Computed values

With HSE06, we obtain for a carbon interstitial defect in zinc-blende gallium monoarsenide (charge +1, spin 1/2, about C2v symmetry, nucleus: As with 4 Ga at 2.36 to 2.48 Å, 3.53 Å from the atom with the most spin, mean of 2 alike) (remark: the isotropic part lacks core polarization; in a test radical the isotropic part was over 25% off the all-electron value) a principal HFCC A(⁷⁵As), smallest in magnitude of 27.4 MHz, a ⁷⁵As hyperfine principal component A_2 (ordered by magnitude) of 27.5 MHz and a largest-magnitude principal value of the ⁷⁵As hyperfine tensor of 57.5 MHz.
Calculations on a pair made of phosphorus incorporated on the silicon sublattice and arsenic incorporated on the silicon sublattice in alpha-quartz silicon(IV) oxide [P3221] (charge +1, spin 1/2, about C1 symmetry, nucleus: As with 4 O at 1.72 to 2.01 Å, part of the defect and with the most spin) with HSE06 (remark: this charge is never the stable one; the isotropic part lacks core polarization; in a test radical the isotropic part was over 25% off the all-electron value) yield a principal HFCC A(⁷⁵As), smallest in magnitude of 4419 MHz, a ⁷⁵As hyperfine principal component A_2 (ordered by magnitude) of 4457 MHz and a largest-magnitude principal value of the ⁷⁵As hyperfine tensor of 4719 MHz.
Calculations on arsenic incorporated on the oxygen sublattice in monoclinic hafnium(IV) oxide (charge +2, spin 1/2, on the O site with 3 Hf at a mean 2.08 Å, about C1 symmetry, nucleus: As with 1 O at 1.91 Å and 3 Hf at 2.56 to 2.83 Å, part of the defect and with the most spin) with HSE06 (remark: this charge is never the stable one; the isotropic part lacks core polarization; in a test radical the isotropic part was over 25% off the all-electron value) yield a principal HFCC A(⁷⁵As), smallest in magnitude of -18.3 MHz, a ⁷⁵As hyperfine principal component A_2 (ordered by magnitude) of -32.0 MHz and a largest-magnitude principal value of the ⁷⁵As hyperfine tensor of 614 MHz.
Calculations on As on Si's site next to Pt on Si's site in diamond cubic Si [Fd-3m] (charge -1, spin 1, about C3v symmetry, nucleus: As with 3 Si at 2.37 Å and 1 Pt at 2.42 Å, part of the defect, 2.42 Å from the atom with the most spin) with HSE06 (remark: the ground state is unsure; sensitive to the k-mesh; the isotropic part lacks core polarization; in a test radical the isotropic part was over 25% off the all-electron value) yield a principal HFCC A(⁷⁵As), smallest in magnitude of -47.2 MHz, a ⁷⁵As hyperfine principal component A_2 (ordered by magnitude) of -47.2 MHz and a largest-magnitude principal value of the ⁷⁵As hyperfine tensor of -51.5 MHz.